First-principles data

[HSE06 + SOC] CdIn2GeAs4 [I-42m], holes: highest power factor over relaxation time (300 K) = 6.8 ×10¹⁰ W/(m K² s), highest power factor over relaxation time (600 K) = 25 ×10¹⁰ W/(m K² s), highest power factor over relaxation time (900 K) = 48 ×10¹⁰ W/(m K² s)
[HSE06 + SOC] monoclinic Y3PO3 [#12], conduction-band electrons: highest power factor over relaxation time (300 K) = 15 ×10¹⁰ W/(m K² s), highest power factor over relaxation time (600 K) = 24 ×10¹⁰ W/(m K² s), highest power factor over relaxation time (900 K) = 28 ×10¹⁰ W/(m K² s)
[r2SCAN + SOC] triclinic BaAg2GeTe3S [#1], holes (remark: The undoped crystal's own electrons and holes change the coefficient by 10 μV/K or more up to 10¹⁹ per cm³ at 600 K and up to 10¹⁹ at 900 K, and the second set's often at heavier doping and lower temperature too. Those values, of which some even have their sign reversed, hang on the gap, and on giving electrons and holes the same relaxation time. r2SCAN usually makes a gap too narrow. HSE06 gives these bands a gap of 0.65 eV): highest power factor over relaxation time (300 K) = 3.4 ×10¹⁰ W/(m K² s), highest power factor over relaxation time (600 K) = 9.0 ×10¹⁰ W/(m K² s), highest power factor over relaxation time (900 K) = 16 ×10¹⁰ W/(m K² s)
[r2SCAN + SOC] tetragonal BaCa2Ti2H14 [#139], holes: highest power factor over relaxation time (300 K) = 8.8 ×10¹⁰ W/(m K² s), highest power factor over relaxation time (600 K) = 17 ×10¹⁰ W/(m K² s), highest power factor over relaxation time (900 K) = 24 ×10¹⁰ W/(m K² s)
[HSE06 + SOC] rhombohedral InSnTe [#166], conduction-band electrons: highest power factor over relaxation time (300 K) = 8.6 ×10¹⁰ W/(m K² s), highest power factor over relaxation time (600 K) = 25 ×10¹⁰ W/(m K² s), highest power factor over relaxation time (900 K) = 43 ×10¹⁰ W/(m K² s)
[HSE06 + SOC] MgZnO2 [R-3m], electrons: highest power factor over relaxation time (300 K) = 2.3 ×10¹⁰ W/(m K² s), highest power factor over relaxation time (600 K) = 6.3 ×10¹⁰ W/(m K² s), highest power factor over relaxation time (900 K) = 11 ×10¹⁰ W/(m K² s)
[HSE06 + SOC] monoclinic Ba2Cd2As3 [#12], holes: highest power factor over relaxation time (300 K) = 7.3 ×10¹⁰ W/(m K² s), highest power factor over relaxation time (600 K) = 13 ×10¹⁰ W/(m K² s), highest power factor over relaxation time (900 K) = 16 ×10¹⁰ W/(m K² s)
[r2SCAN + SOC] orthorhombic Ag2CdGeS4 [#33], conduction-band electrons: highest power factor over relaxation time (300 K) = 1.6 ×10¹⁰ W/(m K² s), highest power factor over relaxation time (600 K) = 4.5 ×10¹⁰ W/(m K² s), highest power factor over relaxation time (900 K) = 7.9 ×10¹⁰ W/(m K² s)
[r2SCAN + SOC] tetragonal platinous sulfide [#84], holes (remark: The undoped crystal's own electrons and holes change the coefficient by 10 μV/K or more up to 10¹⁹ per cm³ at 600 K and up to 10²⁰ at 900 K, and the second set's often at heavier doping and lower temperature too. Those values, of which some even have their sign reversed, hang on the gap, and on giving electrons and holes the same relaxation time. r2SCAN usually makes a gap too narrow. HSE06 gives these bands a gap of 1.19 eV): highest power factor over relaxation time (300 K) = 32 ×10¹⁰ W/(m K² s), highest power factor over relaxation time (600 K) = 61 ×10¹⁰ W/(m K² s), highest power factor over relaxation time (900 K) = 73 ×10¹⁰ W/(m K² s)
[HSE06 + SOC] cubic potassium closo-hexaborate [#225], holes (remark: The holes are so heavy that they may hop rather than move in bands, which the calculation assumes): highest power factor over relaxation time (300 K) = 24 ×10¹⁰ W/(m K² s), highest power factor over relaxation time (600 K) = 26 ×10¹⁰ W/(m K² s), highest power factor over relaxation time (900 K) = 24 ×10¹⁰ W/(m K² s)
[HSE06 + SOC] monoclinic C12H18BaN8O10 [#5], holes: highest power factor over relaxation time (300 K) = 14 ×10¹⁰ W/(m K² s), highest power factor over relaxation time (600 K) = 18 ×10¹⁰ W/(m K² s), highest power factor over relaxation time (900 K) = 20 ×10¹⁰ W/(m K² s)
[HSE06 + SOC] monoclinic SrTeO3·H2O [#14], conduction-band electrons: highest power factor over relaxation time (300 K) = 6.1 ×10¹⁰ W/(m K² s), highest power factor over relaxation time (600 K) = 13 ×10¹⁰ W/(m K² s), highest power factor over relaxation time (900 K) = 15 ×10¹⁰ W/(m K² s)
[HSE06 + SOC] triclinic C14H24Ag2F4O4S4 [#2], holes: highest power factor over relaxation time (300 K) = 5.6 ×10¹⁰ W/(m K² s), highest power factor over relaxation time (600 K) = 6.9 ×10¹⁰ W/(m K² s), highest power factor over relaxation time (900 K) = 7.1 ×10¹⁰ W/(m K² s)
[HSE06 hybrid DFT] half-Heusler HoPtSb, conduction-band electrons: highest power factor over relaxation time (300 K) = 23 ×10¹⁰ W/(m K² s), highest power factor over relaxation time (600 K) = 63 ×10¹⁰ W/(m K² s), highest power factor over relaxation time (900 K) = 110 ×10¹⁰ W/(m K² s)
[r2SCAN + SOC] Ag2HgSnSe3S [Cm], electrons (remark: The undoped crystal's own electrons and holes change the coefficient by 10 μV/K or more up to 10¹⁸ per cm³ at 600 K and up to 10¹⁹ at 900 K, and the second set's often at heavier doping and lower temperature too. Those values hang on the gap, and on giving electrons and holes the same relaxation time. r2SCAN usually makes a gap too narrow. HSE06 gives these bands a gap of 0.57 eV): highest power factor over relaxation time (with a coefficient of at least 100 microvolt per K, 600 K) = 2.6 ×10¹⁰ W/(m K² s), highest power factor over relaxation time (with a coefficient of at least 100 microvolt per K, 900 K) = 5.1 ×10¹⁰ W/(m K² s)
[r2SCAN + SOC] monoclinic LiBaBS3 [#14], holes: highest power factor over relaxation time (300 K) = 6.9 ×10¹⁰ W/(m K² s), highest power factor over relaxation time (600 K) = 16 ×10¹⁰ W/(m K² s), highest power factor over relaxation time (900 K) = 22 ×10¹⁰ W/(m K² s)
[r2SCAN + SOC] tetragonal Cu2GaAlS4 [#82], holes: highest power factor over relaxation time (with a coefficient of at least 100 microvolt per K, 300 K) = 13 ×10¹⁰ W/(m K² s)
[r2SCAN + SOC] orthorhombic Sc2HfS5 [#63], conduction-band electrons: highest power factor over relaxation time (300 K) = 9.5 ×10¹⁰ W/(m K² s), highest power factor over relaxation time (600 K) = 25 ×10¹⁰ W/(m K² s), highest power factor over relaxation time (900 K) = 36 ×10¹⁰ W/(m K² s)
[HSE06 + SOC] rhombohedral hexaboron monoxide [#166], holes: highest power factor over relaxation time (with a coefficient of at least 100 microvolt per K, 600 K) = 42 ×10¹⁰ W/(m K² s)
[r2SCAN + SOC] tetragonal AgAl5Te8 [#111], conduction-band electrons: highest power factor over relaxation time (with a coefficient of at least 100 microvolt per K, 300 K) = 13 ×10¹⁰ W/(m K² s)
[HSE06 + SOC] monoclinic La4PdO7 [#12], conduction-band electrons: highest power factor over relaxation time (300 K) = 14 ×10¹⁰ W/(m K² s), highest power factor over relaxation time (600 K) = 32 ×10¹⁰ W/(m K² s), highest power factor over relaxation time (900 K) = 46 ×10¹⁰ W/(m K² s)
[r2SCAN + SOC] stetindite (cerium(IV) orthosilicate), holes: highest power factor over relaxation time (300 K) = 34 ×10¹⁰ W/(m K² s), highest power factor over relaxation time (600 K) = 61 ×10¹⁰ W/(m K² s), highest power factor over relaxation time (900 K) = 77 ×10¹⁰ W/(m K² s)
[HSE06 + SOC] rhombohedral InAl3(BO3)4 [#155], holes (remark: The holes are so heavy that they may hop rather than move in bands, which the calculation assumes): highest power factor over relaxation time (300 K) = 14 ×10¹⁰ W/(m K² s), highest power factor over relaxation time (600 K) = 12 ×10¹⁰ W/(m K² s), highest power factor over relaxation time (900 K) = 13 ×10¹⁰ W/(m K² s)
[r2SCAN + SOC] orthorhombic Ag2GeTe3 [#36], conduction-band electrons (remark: The undoped crystal's own electrons and holes change the coefficient by 10 μV/K or more up to 10¹⁹ per cm³ at 600 K and up to 10²⁰ at 900 K, and the second set's often at heavier doping and lower temperature too. Those values hang on the gap, and on giving electrons and holes the same relaxation time. r2SCAN usually makes a gap too narrow. HSE06 gives these bands a gap of 0.44 eV): highest power factor over relaxation time (with a coefficient of at least 100 microvolt per K, 300 K) = 8.9 ×10¹⁰ W/(m K² s)
[HSE06 + SOC] delafossite copper(I) aluminate [#166], holes: highest power factor over relaxation time (300 K) = 55 ×10¹⁰ W/(m K² s), highest power factor over relaxation time (600 K) = 95 ×10¹⁰ W/(m K² s), highest power factor over relaxation time (900 K) = 110 ×10¹⁰ W/(m K² s)
[r2SCAN + SOC] orthorhombic CuGaTeSe [#24], conduction-band electrons (remark: The undoped crystal's own electrons and holes change the coefficient by 10 μV/K or more up to 10¹⁸ per cm³ at 900 K, and the second set's often at heavier doping and lower temperature too. Those values hang on the gap, and on giving electrons and holes the same relaxation time. r2SCAN usually makes a gap too narrow. HSE06 gives these bands a gap of 1.09 eV): highest power factor over relaxation time (with a coefficient of at least 100 microvolt per K, 300 K) = 1.0 ×10¹⁰ W/(m K² s), highest power factor over relaxation time (with a coefficient of at least 100 microvolt per K, 600 K) = 10 ×10¹⁰ W/(m K² s)
[r2SCAN + SOC] monoclinic Na3BiO4 [#13], holes (remark: The holes are so heavy that they may hop rather than move in bands, which the calculation assumes): highest power factor over relaxation time (300 K) = 15 ×10¹⁰ W/(m K² s), highest power factor over relaxation time (600 K) = 16 ×10¹⁰ W/(m K² s), highest power factor over relaxation time (900 K) = 15 ×10¹⁰ W/(m K² s)
[r2SCAN + SOC] Sb2SeS2 [Pnma], holes (remark: The undoped crystal's own electrons and holes change the coefficient by 10 μV/K or more up to 10¹⁸ per cm³ at 600 K and up to 10¹⁹ at 900 K, and the second set's often at heavier doping and lower temperature too. Those values, of which some even have their sign reversed, hang on the gap, and on giving electrons and holes the same relaxation time. r2SCAN usually makes a gap too narrow. HSE06 gives these bands a gap of 0.73 eV): highest power factor over relaxation time (with a coefficient of at least 100 microvolt per K, 300 K) = 6.0 ×10¹⁰ W/(m K² s), highest power factor over relaxation time (with a coefficient of at least 100 microvolt per K, 600 K) = 29 ×10¹⁰ W/(m K² s)
[HSE06 + SOC] ZrSe5 [Cmcm], holes: highest power factor over relaxation time (300 K) = 13 ×10¹⁰ W/(m K² s), highest power factor over relaxation time (600 K) = 26 ×10¹⁰ W/(m K² s), highest power factor over relaxation time (900 K) = 47 ×10¹⁰ W/(m K² s)
[r2SCAN + SOC] cubic Sr4Bi6O19 [#197], conduction-band electrons (remark: The undoped crystal's own electrons and holes change the coefficient by 10 μV/K or more up to 10¹⁹ per cm³ at 900 K, and the second set's often at heavier doping and lower temperature too. Those values hang on the gap, and on giving electrons and holes the same relaxation time. r2SCAN usually makes a gap too narrow. HSE06 gives these bands a gap of 1.57 eV): highest power factor over relaxation time (300 K) = 2.5 ×10¹⁰ W/(m K² s), highest power factor over relaxation time (600 K) = 6.8 ×10¹⁰ W/(m K² s), highest power factor over relaxation time (900 K) = 12 ×10¹⁰ W/(m K² s)
[HSE06 + SOC] orthorhombic sodium aluminum dioxide [#33], holes: highest power factor over relaxation time (300 K) = 19 ×10¹⁰ W/(m K² s), highest power factor over relaxation time (600 K) = 25 ×10¹⁰ W/(m K² s), highest power factor over relaxation time (900 K) = 26 ×10¹⁰ W/(m K² s)
[HSE06 hybrid DFT] RbHoS2 [R-3m], electrons: highest power factor over relaxation time (300 K) = 12 ×10¹⁰ W/(m K² s), highest power factor over relaxation time (600 K) = 33 ×10¹⁰ W/(m K² s), highest power factor over relaxation time (900 K) = 60 ×10¹⁰ W/(m K² s)